Simulation summary

According to collision-limit rate theory on ωB97M-V//ωB97X-D3(BJ), the vapor-phase reaction of allyl(cyclopentadienyl)nickel with AlH(CH$_3$)$_2$ yielding cyclopentadienylnickel hydride and Al(CH$_2$CHCH$_2$)(CH$_3$)$_2$ (remark: not checked against measurements; no saddle was found, and the real rate may be far lower; needs a change of spin, so may be far slower) has a log10 of an upper bound on the rate constant in cm³ molecule⁻¹ s⁻¹ (100 °C, triplet path, high-pressure limit) of -18.3, a log10 of an upper bound on the rate constant in cm³ molecule⁻¹ s⁻¹ (200 °C, triplet path, high-pressure limit) of -16.0, a log10 of an upper bound on the rate constant in cm³ molecule⁻¹ s⁻¹ (300 °C, triplet path, high-pressure limit) of -14.4 and a log10 of an upper bound on the rate constant in cm³ molecule⁻¹ s⁻¹ (400 °C, triplet path, high-pressure limit) of -13.3.
According to collision theory for hard spheres 5 Å across, the insertion B(CH$_3$)$_3$(g) + SiH$_2$(g) → CH$_3$B(CH$_3$)SiH$_2$CH$_3$(g) (remark: not checked against measurements; no saddle was found, and the real rate may be far lower; may be far slower at low pressure) has a log10 of an upper bound on the rate constant in cm³ molecule⁻¹ s⁻¹ (100 °C, high-pressure limit) of -9.3, a log10 of an upper bound on the rate constant in cm³ molecule⁻¹ s⁻¹ (200 °C, high-pressure limit) of -9.3, a log10 of an upper bound on the rate constant in cm³ molecule⁻¹ s⁻¹ (300 °C, high-pressure limit) of -9.2 and a log10 of an upper bound on the rate constant in cm³ molecule⁻¹ s⁻¹ (400 °C, high-pressure limit) of -9.2.
At the collision-limit rate theory on PBE0-D3(BJ)//ωB97X-D3(BJ) level, the insertion ZrCl$_4$(g) + SiCl$_2$(g) → Zr(SiCl$_3$)Cl$_3$(g) (remark: the same calculation in ωB97M-V missed its lab check on rates; no saddle was found, and the real rate may be far lower; may be far slower at low pressure; the bond is only partly broken in the product) shows a log10 of an upper bound on the rate constant in cm³ molecule⁻¹ s⁻¹ (100 °C, high-pressure limit) of -9.6, a log10 of an upper bound on the rate constant in cm³ molecule⁻¹ s⁻¹ (200 °C, high-pressure limit) of -9.5, a log10 of an upper bound on the rate constant in cm³ molecule⁻¹ s⁻¹ (300 °C, high-pressure limit) of -9.7 and a log10 of an upper bound on the rate constant in cm³ molecule⁻¹ s⁻¹ (400 °C, high-pressure limit) of -10.0.
According to collision-limit rate theory on CCSD(T)//ωB97X-D3(BJ), the vapor-phase ligand metathesis of HfF$_4$ with Zn(C$_2$H$_5$)$_2$ giving Hf(C$_2$H$_5$)F$_3$ and Zn(C$_2$H$_5$)F (remark: not checked against measurements; no saddle was found, and the real rate may be far lower) has a log10 of an upper bound on the rate constant in cm³ molecule⁻¹ s⁻¹ (100 °C, high-pressure limit) of -23.5, a log10 of an upper bound on the rate constant in cm³ molecule⁻¹ s⁻¹ (200 °C, high-pressure limit) of -20.3, a log10 of an upper bound on the rate constant in cm³ molecule⁻¹ s⁻¹ (300 °C, high-pressure limit) of -18.2 and a log10 of an upper bound on the rate constant in cm³ molecule⁻¹ s⁻¹ (400 °C, high-pressure limit) of -16.7.
At the collision-limit rate theory on CCSD(T)//ωB97X-D3(BJ) level, the vapor-phase ligand metathesis of TiCl$_4$ with BH$_3$ giving TiHCl$_3$ and BH$_2$Cl (remark: not checked against measurements; no saddle was found, and the real rate may be far lower) shows a log10 of an upper bound on the rate constant in cm³ molecule⁻¹ s⁻¹ (100 °C, high-pressure limit) of -18.4, a log10 of an upper bound on the rate constant in cm³ molecule⁻¹ s⁻¹ (200 °C, high-pressure limit) of -16.1, a log10 of an upper bound on the rate constant in cm³ molecule⁻¹ s⁻¹ (300 °C, high-pressure limit) of -14.6 and a log10 of an upper bound on the rate constant in cm³ molecule⁻¹ s⁻¹ (400 °C, high-pressure limit) of -13.5.
According to collision-limit rate theory on CCSD(T)//ωB97X-D3(BJ), the gas-phase protolysis RhCl(CO)2 + CH3OH → Rh(CH3O)(CO)2 + HCl (remark: the same calculation in ωB97M-V missed its lab check on rates; no saddle was found, and the real rate may be far lower) has a log10 of an upper bound on the rate constant in cm³ molecule⁻¹ s⁻¹ (100 °C, high-pressure limit) of -20.4, a log10 of an upper bound on the rate constant in cm³ molecule⁻¹ s⁻¹ (200 °C, high-pressure limit) of -18.2, a log10 of an upper bound on the rate constant in cm³ molecule⁻¹ s⁻¹ (300 °C, high-pressure limit) of -16.7 and a log10 of an upper bound on the rate constant in cm³ molecule⁻¹ s⁻¹ (400 °C, high-pressure limit) of -15.7.
According to collision-limit rate theory on PW6B95-D3(BJ)//ωB97X-D3(BJ), the gas-phase insertion HfI4 + SiCl2 → Hf(SiCl2I)I3 (remark: the same calculation in ωB97M-V missed its lab check on rates; no saddle was found, and the real rate may be far lower; may be far slower at low pressure; the bond is only partly broken in the product) has a log10 of an upper bound on the rate constant in cm³ molecule⁻¹ s⁻¹ (100 °C, high-pressure limit) of -9.6, a log10 of an upper bound on the rate constant in cm³ molecule⁻¹ s⁻¹ (200 °C, high-pressure limit) of -9.6, a log10 of an upper bound on the rate constant in cm³ molecule⁻¹ s⁻¹ (300 °C, high-pressure limit) of -9.6 and a log10 of an upper bound on the rate constant in cm³ molecule⁻¹ s⁻¹ (400 °C, high-pressure limit) of -9.7.
At the collision-limit rate theory on CCSD(T)//ωB97X-D3(BJ) level, the gas-phase ligand exchange AlF3 + AlI3 → AlF2I + AlFI2 (remark: not checked against measurements; no saddle was found, and the real rate may be far lower; the pair may be trapped as a complex) shows a log10 of an upper bound on the rate constant in cm³ molecule⁻¹ s⁻¹ (100 °C, high-pressure limit) of -9.7, a log10 of an upper bound on the rate constant in cm³ molecule⁻¹ s⁻¹ (200 °C, high-pressure limit) of -9.6, a log10 of an upper bound on the rate constant in cm³ molecule⁻¹ s⁻¹ (300 °C, high-pressure limit) of -9.6 and a log10 of an upper bound on the rate constant in cm³ molecule⁻¹ s⁻¹ (400 °C, high-pressure limit) of -9.5.
According to collision-limit rate theory on r2SCAN-D4//ωB97X-D3(BJ), the gas-phase ligand exchange Al(CH3CH(CH3)O)(CH3)2 + AlH3 → AlH(CH3)2 + AlH2(CH3CH(CH3)O) (remark: not checked against measurements; no saddle was found, and the real rate may be far lower; the pair may be trapped as a complex) has a log10 of an upper bound on the rate constant in cm³ molecule⁻¹ s⁻¹ (100 °C, high-pressure limit) of -9.5, a log10 of an upper bound on the rate constant in cm³ molecule⁻¹ s⁻¹ (200 °C, high-pressure limit) of -9.4, a log10 of an upper bound on the rate constant in cm³ molecule⁻¹ s⁻¹ (300 °C, high-pressure limit) of -9.3 and a log10 of an upper bound on the rate constant in cm³ molecule⁻¹ s⁻¹ (400 °C, high-pressure limit) of -9.3.
At the collision-limit rate theory on CCSD(T)//ωB97X-D3(BJ) level, the homogeneous gas-phase protolytic reaction between Al(CH$_3$)$_2$Cl and H$_2$O$_2$ producing Al(CH$_3$)$_2$(OOH) and HCl (remark: the same calculation in ωB97M-V missed its lab check on rates; no saddle was found, and the real rate may be far lower) shows a log10 of an upper bound on the rate constant in cm³ molecule⁻¹ s⁻¹ (100 °C, high-pressure limit) of -12.3, a log10 of an upper bound on the rate constant in cm³ molecule⁻¹ s⁻¹ (200 °C, high-pressure limit) of -11.8, a log10 of an upper bound on the rate constant in cm³ molecule⁻¹ s⁻¹ (300 °C, high-pressure limit) of -11.5 and a log10 of an upper bound on the rate constant in cm³ molecule⁻¹ s⁻¹ (400 °C, high-pressure limit) of -11.3.
At the collision-limit rate theory on ωB97M-V//ωB97X-D3(BJ) level, the gas-phase ligand exchange ScCp3 + AlH3 → ScHCp2 + AlH2Cp (remark: not checked against measurements; no saddle was found, and the real rate may be far lower; the pair may be trapped as a complex) shows a log10 of an upper bound on the rate constant in cm³ molecule⁻¹ s⁻¹ (100 °C, high-pressure limit) of -10.2, a log10 of an upper bound on the rate constant in cm³ molecule⁻¹ s⁻¹ (200 °C, high-pressure limit) of -9.6, a log10 of an upper bound on the rate constant in cm³ molecule⁻¹ s⁻¹ (300 °C, high-pressure limit) of -9.4 and a log10 of an upper bound on the rate constant in cm³ molecule⁻¹ s⁻¹ (400 °C, high-pressure limit) of -9.3.
According to collision-limit rate theory on PBE0-D3(BJ)//ωB97X-D3(BJ), the gas-phase oxidative addition CoCp(CO) + SiH2Cl2 → CoH(SiHCl2)Cp(CO) (remark: the same calculation in ωB97M-V missed its lab check on rates; no saddle was found, and the real rate may be far lower; needs a change of spin, so may be far slower; may be far slower at low pressure) has a log10 of an upper bound on the rate constant in cm³ molecule⁻¹ s⁻¹ (100 °C, singlet path, high-pressure limit) of -9.5, a log10 of an upper bound on the rate constant in cm³ molecule⁻¹ s⁻¹ (200 °C, singlet path, high-pressure limit) of -9.5, a log10 of an upper bound on the rate constant in cm³ molecule⁻¹ s⁻¹ (300 °C, singlet path, high-pressure limit) of -9.5 and a log10 of an upper bound on the rate constant in cm³ molecule⁻¹ s⁻¹ (400 °C, singlet path, high-pressure limit) of -9.6.
At the collision-limit rate theory on CCSD(T)//ωB97X-D3(BJ) level, the vapor-phase ligand metathesis of TaF$_5$ with Al(CH$_3$)$_2$Cl giving TaClF$_4$ and Al(CH$_3$)$_2$F (remark: not checked against measurements; no saddle was found, and the real rate may be far lower; the pair may be trapped as a complex) shows a log10 of an upper bound on the rate constant in cm³ molecule⁻¹ s⁻¹ (100 °C, high-pressure limit) of -10.1, a log10 of an upper bound on the rate constant in cm³ molecule⁻¹ s⁻¹ (200 °C, high-pressure limit) of -9.9, a log10 of an upper bound on the rate constant in cm³ molecule⁻¹ s⁻¹ (300 °C, high-pressure limit) of -9.8 and a log10 of an upper bound on the rate constant in cm³ molecule⁻¹ s⁻¹ (400 °C, high-pressure limit) of -9.7.
At the collision-limit rate theory on CCSD(T)//ωB97X-D3(BJ) level, the gas-phase protolysis AlCl3 + CH3CH(CH3)OH → Al(CH3CH(CH3)O)Cl2 + HCl (remark: the same calculation in ωB97M-V missed its lab check on rates; no saddle was found, and the real rate may be far lower; the pair may be trapped as a complex) shows a log10 of an upper bound on the rate constant in cm³ molecule⁻¹ s⁻¹ (100 °C, high-pressure limit) of -12.4, a log10 of an upper bound on the rate constant in cm³ molecule⁻¹ s⁻¹ (200 °C, high-pressure limit) of -12.1, a log10 of an upper bound on the rate constant in cm³ molecule⁻¹ s⁻¹ (300 °C, high-pressure limit) of -11.9 and a log10 of an upper bound on the rate constant in cm³ molecule⁻¹ s⁻¹ (400 °C, high-pressure limit) of -11.7.
According to collision theory for hard spheres 5 Å across, the oxidative addition reaction Ru(CO)$_3$ + HI → RuHI(CO)$_3$ in the gas phase (remark: not checked against measurements; no saddle was found, and the real rate may be far lower; may be far slower at low pressure) has a log10 of an upper bound on the rate constant in cm³ molecule⁻¹ s⁻¹ (100 °C, high-pressure limit) of -9.6, a log10 of an upper bound on the rate constant in cm³ molecule⁻¹ s⁻¹ (200 °C, high-pressure limit) of -9.5, a log10 of an upper bound on the rate constant in cm³ molecule⁻¹ s⁻¹ (300 °C, high-pressure limit) of -9.5 and a log10 of an upper bound on the rate constant in cm³ molecule⁻¹ s⁻¹ (400 °C, high-pressure limit) of -9.5.
According to collision theory for hard spheres 5 Å across, the gas-phase insertion AlH(CH3)2 + SiH2 → AlH(SiH2CH3)(CH3) (remark: not checked against measurements; no saddle was found, and the real rate may be far lower; may be far slower at low pressure) has a log10 of an upper bound on the rate constant in cm³ molecule⁻¹ s⁻¹ (100 °C, high-pressure limit) of -9.3, a log10 of an upper bound on the rate constant in cm³ molecule⁻¹ s⁻¹ (200 °C, high-pressure limit) of -9.3, a log10 of an upper bound on the rate constant in cm³ molecule⁻¹ s⁻¹ (300 °C, high-pressure limit) of -9.2 and a log10 of an upper bound on the rate constant in cm³ molecule⁻¹ s⁻¹ (400 °C, high-pressure limit) of -9.2.
According to collision theory for hard spheres 5 Å across, the vapor-phase ligand metathesis of RhCl(CO)$_2$ with AlI$_3$ giving RhI(CO)$_2$ and AlClI$_2$ (remark: not checked against measurements; no saddle was found, and the real rate may be far lower; the pair may be trapped as a complex) has a log10 of an upper bound on the rate constant in cm³ molecule⁻¹ s⁻¹ (100 °C, high-pressure limit) of -9.7, a log10 of an upper bound on the rate constant in cm³ molecule⁻¹ s⁻¹ (200 °C, high-pressure limit) of -9.7, a log10 of an upper bound on the rate constant in cm³ molecule⁻¹ s⁻¹ (300 °C, high-pressure limit) of -9.6 and a log10 of an upper bound on the rate constant in cm³ molecule⁻¹ s⁻¹ (400 °C, high-pressure limit) of -9.6.
At the collision-limit rate theory on PBE0-D3(BJ)//ωB97X-D3(BJ) level, the gas-phase metathesis [CoCl$_2$(tmeda)] + AlH$_3$ → [CoHCl(tmeda)] + AlH$_2$Cl (tmeda: tetramethylethylenediamine) (remark: not checked against measurements; no saddle was found, and the real rate may be far lower; the pair may be trapped as a complex) shows a log10 of an upper bound on the rate constant in cm³ molecule⁻¹ s⁻¹ (100 °C, high-pressure limit) of -10.9, a log10 of an upper bound on the rate constant in cm³ molecule⁻¹ s⁻¹ (200 °C, high-pressure limit) of -10.3, a log10 of an upper bound on the rate constant in cm³ molecule⁻¹ s⁻¹ (300 °C, high-pressure limit) of -9.9 and a log10 of an upper bound on the rate constant in cm³ molecule⁻¹ s⁻¹ (400 °C, high-pressure limit) of -9.7.
According to collision-limit rate theory on PBE0-D3(BJ)//ωB97X-D3(BJ), the gas-phase reaction HfCl4 + Si(NH2)(OSiH3)3 → Hf(NHSi(OSiH3)3)Cl3 + HCl (second reactant: a molecular model of an amino group on oxide; surface modeled: silicon oxynitride) (remark: not checked against measurements; no saddle was found, and the real rate may be far lower; the pair has a much lower bound form, so the molecule may stay on the site instead; the new group bends back onto the metal, which a surface may not allow; a second search found a slower path, over a saddle) has a log10 of an upper bound on the rate constant in cm³ molecule⁻¹ s⁻¹ (100 °C, high-pressure limit) of -16.1, a log10 of an upper bound on the rate constant in cm³ molecule⁻¹ s⁻¹ (200 °C, high-pressure limit) of -15.3, a log10 of an upper bound on the rate constant in cm³ molecule⁻¹ s⁻¹ (300 °C, high-pressure limit) of -14.7 and a log10 of an upper bound on the rate constant in cm³ molecule⁻¹ s⁻¹ (400 °C, high-pressure limit) of -14.3.
At the collision-limit rate theory on PBE0-D3(BJ)//ωB97X-D3(BJ) level, the vapor-phase ligand metathesis of ZrCl$_4$ with AlH$_3$ giving ZrHCl$_3$ and AlH$_2$Cl (remark: not checked against measurements; no saddle was found, and the real rate may be far lower) shows a log10 of an upper bound on the rate constant in cm³ molecule⁻¹ s⁻¹ (100 °C, high-pressure limit) of -13.4, a log10 of an upper bound on the rate constant in cm³ molecule⁻¹ s⁻¹ (200 °C, high-pressure limit) of -12.1, a log10 of an upper bound on the rate constant in cm³ molecule⁻¹ s⁻¹ (300 °C, high-pressure limit) of -11.3 and a log10 of an upper bound on the rate constant in cm³ molecule⁻¹ s⁻¹ (400 °C, high-pressure limit) of -10.8.
According to collision-limit rate theory on r2SCAN-D4//ωB97X-D3(BJ), the vapor-phase ligand metathesis of CuCl with BH$_3$ giving CuH and BH$_2$Cl (remark: not checked against measurements; no saddle was found, and the real rate may be far lower) has a log10 of an upper bound on the rate constant in cm³ molecule⁻¹ s⁻¹ (100 °C, high-pressure limit) of -10.3, a log10 of an upper bound on the rate constant in cm³ molecule⁻¹ s⁻¹ (200 °C, high-pressure limit) of -10.0, a log10 of an upper bound on the rate constant in cm³ molecule⁻¹ s⁻¹ (300 °C, high-pressure limit) of -9.9 and a log10 of an upper bound on the rate constant in cm³ molecule⁻¹ s⁻¹ (400 °C, high-pressure limit) of -9.7.
At the collision theory for hard spheres 5 Å across level, the gas-phase insertion ScBr3 + SiH2 → Sc(SiH2Br)Br2 (remark: not checked against measurements; no saddle was found, and the real rate may be far lower; may be far slower at low pressure) shows a log10 of an upper bound on the rate constant in cm³ molecule⁻¹ s⁻¹ (100 °C, high-pressure limit) of -9.4, a log10 of an upper bound on the rate constant in cm³ molecule⁻¹ s⁻¹ (200 °C, high-pressure limit) of -9.3, a log10 of an upper bound on the rate constant in cm³ molecule⁻¹ s⁻¹ (300 °C, high-pressure limit) of -9.3 and a log10 of an upper bound on the rate constant in cm³ molecule⁻¹ s⁻¹ (400 °C, high-pressure limit) of -9.2.
At the collision-limit rate theory on CCSD(T)//ωB97X-D3(BJ) level, the gas-phase formation of TiHI3 and BH2I from TiI4 and BH3 via ligand exchange (remark: not checked against measurements; no saddle was found, and the real rate may be far lower) shows a log10 of an upper bound on the rate constant in cm³ molecule⁻¹ s⁻¹ (100 °C, high-pressure limit) of -22.1, a log10 of an upper bound on the rate constant in cm³ molecule⁻¹ s⁻¹ (200 °C, high-pressure limit) of -18.9, a log10 of an upper bound on the rate constant in cm³ molecule⁻¹ s⁻¹ (300 °C, high-pressure limit) of -16.7 and a log10 of an upper bound on the rate constant in cm³ molecule⁻¹ s⁻¹ (400 °C, high-pressure limit) of -15.2.
At the collision-limit rate theory on r2SCAN-D4//ωB97X-D3(BJ) level, the homogeneous gas-phase protolytic reaction between IrCl(CO)$_3$ and HCOOH producing Ir(HCOO)(CO)$_3$ and HCl (remark: the same calculation in ωB97M-V missed its lab check on rates; no saddle was found, and the real rate may be far lower; a second search found a slower path, over a saddle) shows a log10 of an upper bound on the rate constant in cm³ molecule⁻¹ s⁻¹ (100 °C, high-pressure limit) of -15.7, a log10 of an upper bound on the rate constant in cm³ molecule⁻¹ s⁻¹ (200 °C, high-pressure limit) of -14.6, a log10 of an upper bound on the rate constant in cm³ molecule⁻¹ s⁻¹ (300 °C, high-pressure limit) of -13.9 and a log10 of an upper bound on the rate constant in cm³ molecule⁻¹ s⁻¹ (400 °C, high-pressure limit) of -13.4.